DFT results

| Formula | Symmetry | Theory | Result |
|---|---|---|---|
| Cd(NH3)2F2 | C2/m, no. 12 | r2SCAN+rVV10 shifted to the HSE06 gap | refractive index at 589 nm (along b) 1.55; refractive index at 589 nm (at 19° from c) 1.56; refractive index at 589 nm (at 26° from a) 1.59 |
| Ba3Te2S | Immm, no. 71 | r2SCAN+rVV10 shifted to the HSE06 gap | refractive index at 589 nm (along a) 2.46; refractive index at 589 nm (along b) 2.45; refractive index at 589 nm (along c) 2.47 |
| CsTbTe2 | P63/mmc, no. 194 | r2SCAN+rVV10 shifted to the HSE06 gap | refractive index at 589 nm (across c) 2.84; refractive index at 589 nm (along c) 2.64 |
| Na3Y2ScO6 | C2/m, no. 12 | r2SCAN shifted to the HSE06 gap | refractive index at 589 nm (perpendicular to the ab plane) 1.77; refractive index at 589 nm (along a) 1.87; refractive index at 589 nm (along b) 1.87 |
| C6H16Cl4N4Pt | P21/c, no. 14 | r2SCAN+rVV10 shifted to the HSE06 gap | refractive index at 589 nm (at 46° from c) 1.79; refractive index at 589 nm (along b) 1.84; refractive index at 589 nm (at 40° from a) 1.86 |
| In3Ga2F9 | R-3c, no. 167 | r2SCAN shifted to the HSE06 gap | refractive index at 589 nm (across c) 1.86; refractive index at 589 nm (along c) 1.83 |
| Ba5Sb3F | I4/mcm, no. 140 | r2SCAN+rVV10 shifted to the HSE06 gap | refractive index at 589 nm (across c) 3.39; refractive index at 589 nm (along c) 3.63 |
| C14H16BrNO4 | P21, no. 4 | r2SCAN+rVV10 shifted to the HSE06 gap | refractive index at 589 nm (at 10° from a) 1.69; refractive index at 589 nm (nearly perpendicular to the ab plane) 1.87; refractive index at 589 nm (along b) 2.00 |
| YCuOTe | P4/nmm | r2SCAN shifted to the HSE06 gap | refractive index at 589 nm (across c) 3.10; refractive index at 589 nm (along c) 3.03 |
| K2Ag2SnTe4 | Fmm2, no. 42 | r2SCAN+rVV10 shifted to the HSE06 gap | refractive index at 589 nm (along a) 3.01; refractive index at 589 nm (along b) 3.97; refractive index at 589 nm (along c) 4.48 |
| La2WO4(TeO3)2 | C2/c, no. 15 | r2SCAN shifted to the HSE06 gap | refractive index at 589 nm (along b) 2.10; refractive index at 589 nm (nearly perpendicular to the bc plane) 2.12; refractive index at 589 nm (at 5° from c) 2.18 |
| RbHgIF2 | P21/m | r2SCAN shifted to the HSE06 gap with spin–orbit coupling | refractive index at 589 nm (along b) 1.73; refractive index at 589 nm (at 31° from c) 1.75; refractive index at 589 nm (at 24° from a) 2.04 |
| PuBr2F | P63/mmc, no. 194 | r2SCAN+rVV10 shifted to the HSE06 gap | refractive index at 589 nm (across c) 1.93; refractive index at 589 nm (along c) 1.90 |
| TlZnMoF6 | Imma, no. 74 | r2SCAN+U shifted to the HSE06 gap | refractive index at 589 nm (along a) 1.68; refractive index at 589 nm (along b) 1.68; refractive index at 589 nm (along c) 1.66 |
| Ca2GaNbO6 | P21/c, no. 14 | r2SCAN shifted to the HSE06 gap | refractive index at 589 nm (at 5° from c) 2.09; refractive index at 589 nm (along b) 2.10; refractive index at 589 nm (nearly perpendicular to the bc plane) 2.11 |
| 2H-barium cobaltite | - | r2SCAN+U shifted to the HSE06 gap | refractive index at 589 nm (across c) 2.35; refractive index at 589 nm (along c) 2.71 |
| Ag2HgSnSeS3 | Cm | r2SCAN+rVV10 shifted to the HSE06 gap | refractive index at 589 nm (along b) 2.81; refractive index at 589 nm (along a) 2.88; refractive index at 589 nm (perpendicular to the ab plane) 3.02 |
| C6H8CdClO3P | C2/c | r2SCAN+rVV10 shifted to the HSE06 gap | refractive index at 589 nm (at 9° from c) 1.69; refractive index at 589 nm (along b) 1.83; refractive index at 589 nm (nearly perpendicular to the bc plane) 1.89 |
| silver chromium diselenide | R-3m, no. 166 | r2SCAN shifted to the HSE06 gap | refractive index at 589 nm (across c) 3.51; refractive index at 589 nm (along c) 3.65 |
| Mg14NiAlO16 | Pmmm, no. 47 | r2SCAN+U shifted to the HSE06 gap | refractive index at 589 nm (along a) 1.75; refractive index at 589 nm (along b) 1.74; refractive index at 589 nm (along c) 1.77 |
| Fe2TiO4 | C2/c | r2SCAN+U shifted to the HSE06 gap | refractive index at 589 nm (at 11° from c) 2.35; refractive index at 589 nm (at 55° from a) 2.48; refractive index at 589 nm (along b) 2.92 |
| LaYPdSe3 | P21/m, no. 11 | r2SCAN shifted to the HSE06 gap | refractive index at 589 nm (at 25° from a) 3.21; refractive index at 589 nm (along b) 3.41; refractive index at 589 nm (at 12° from c) 3.70 |
| C30H30Er2N2O16 | P-1, no. 2 | r2SCAN+rVV10 shifted to the HSE06 gap | refractive index at 589 nm (at 42° from c) 1.73; refractive index at 589 nm (nearly perpendicular to the bc plane) 1.76; refractive index at 589 nm (at 15° from b) 1.79 |
| K3PuP2S8 | P21/c, no. 14 | r2SCAN+rVV10 shifted to the HSE06 gap | refractive index at 589 nm (along b) 2.05; refractive index at 589 nm (along c) 2.07; refractive index at 589 nm (along a) 2.12 |
| K3Pa2UN6 | C2/m, no. 12 | r2SCAN shifted to the HSE06 gap | refractive index at 589 nm (perpendicular to the ab plane) 2.10; refractive index at 589 nm (along a) 2.49; refractive index at 589 nm (along b) 2.49 |
| CsLiAs | C2/m | r2SCAN+rVV10 shifted to the HSE06 gap | refractive index at 589 nm (at 31° from c) 2.91; refractive index at 589 nm (along b) 3.15; refractive index at 589 nm (at 39° from a) 3.24 |
| C5H6CoO4 | P2/c, no. 13 | r2SCAN+rVV10 shifted to the HSE06 gap | refractive index at 589 nm (at 38° from a) 1.57; refractive index at 589 nm (along b) 1.63; refractive index at 589 nm (at 37° from c) 1.66 |
| ZrIBr | P21/m | r2SCAN+rVV10 shifted to the HSE06 gap | refractive index at 589 nm (along c) 2.56; refractive index at 589 nm (along b) 3.15; refractive index at 589 nm (along a) 3.56 |
| BaPtBr4 | I-4m2, no. 119 | r2SCAN+rVV10 shifted to the HSE06 gap | refractive index at 589 nm (across c) 2.04; refractive index at 589 nm (along c) 1.77 |
| YCuSnTe3 | P21/m, no. 11 | r2SCAN+rVV10 shifted to the HSE06 gap | refractive index at 589 nm (nearly perpendicular to the ab plane) 4.53; refractive index at 589 nm (at 8° from a) 4.41; refractive index at 589 nm (along b) 5.51 |
| ZnInAlSe4 | I-4, no. 82 | r2SCAN+rVV10 shifted to the HSE06 gap | refractive index at 589 nm (across c) 2.68; refractive index at 589 nm (along c) 2.67 |
| NiS3O9 | Cc, no. 9 | r2SCAN+U shifted to the HSE06 gap | refractive index at 589 nm (at 25° from c) 1.63; refractive index at 589 nm (along b) 1.68; refractive index at 589 nm (at 61° from a) 1.75 |